Relaxed structures from a DFT study of the gas-phase ligand exchange ScCp2Cl + Al(CH3)3 → Sc(CH3)Cp2 + Al(CH3)2Cl

They can include metastable forms and fragments. Learned potentials proposed many of the starting structures.

An intermediate (1 Al, 13 C, 1 Cl, 19 H and 1 Sc atoms, singlet), relaxed in ωB97X-D3(BJ):
35
pbc="F F F"
Sc -0.658 0.069 0.536
C 1.276 -0.188 2.052
H 2.191 -0.645 1.677
C 0.97 1.187 2.021
H 1.598 1.973 1.606
C -0.324 1.363 2.58
H -0.85 2.313 2.688
C -0.8 0.094 2.985
H -1.758 -0.108 3.462
C 0.173 -0.873 2.634
H 0.1 -1.948 2.805
C -2.82 0.608 -0.508
H -2.967 1.617 -0.893
C -3.086 0.174 0.811
H -3.502 0.783 1.614
C -2.727 -1.198 0.9
H -2.818 -1.831 1.783
C -2.235 -1.601 -0.361
H -1.871 -2.597 -0.616
C -2.275 -0.481 -1.23
H -1.937 -0.454 -2.266
Cl 0.006 2.059 -0.887
Al 1.519 0.503 -1.597
C 1.293 0.363 -3.538
H 1.612 1.287 -4.048
H 1.895 -0.462 -3.959
H 0.243 0.179 -3.826
C 0.85 -1.303 -0.856
H 0.333 -1.786 -1.697
H 0.476 -1.797 0.062
H 1.896 -1.666 -0.876
C 3.266 1.009 -0.864
H 3.547 2.023 -1.199
H 4.053 0.327 -1.234
H 3.329 1.005 0.236

The reactants' complex (1 Al, 13 C, 1 Cl, 19 H and 1 Sc atoms, singlet), relaxed in ωB97X-D3(BJ):
35
pbc="F F F"
Sc -0.796 -0.417 0.403
C -1.542 -1.755 2.338
H -1.624 -1.28 3.316
C -0.391 -2.405 1.82
H 0.567 -2.525 2.327
C -0.723 -2.906 0.538
H -0.06 -3.469 -0.118
C -2.056 -2.536 0.249
H -2.595 -2.73 -0.677
C -2.564 -1.827 1.366
H -3.557 -1.384 1.439
C -0.772 2.059 0.992
H -1.543 2.688 0.551
C -0.885 1.309 2.166
H -1.764 1.261 2.809
C 0.361 0.629 2.384
H 0.59 -0.034 3.217
C 1.225 0.951 1.341
H 2.252 0.607 1.216
C 0.523 1.826 0.439
H 1.004 2.558 -0.22
Cl -2.512 0.404 -1.019
Al 1.056 0.94 -1.622
C 0.595 -1.016 -1.555
H 1.085 -1.058 -2.549
H 1.215 -1.675 -0.928
H -0.377 -1.491 -1.753
C 0.128 2.06 -2.921
H 0.533 3.087 -2.93
H -0.955 2.116 -2.74
H 0.269 1.659 -3.941
C 3.016 1.067 -1.487
H 3.477 0.271 -0.877
H 3.458 0.984 -2.496
H 3.363 2.033 -1.08
